r2SCAN gives Hf1 S8 Sn2 Zr1 (space group C2/m, #12) a formation enthalpy of -1.1 eV per atom.

PBEsol gives Be2 Bi4 Ge1 Si1 (space group I-4, #82) a formation enthalpy of 0.3 eV per atom.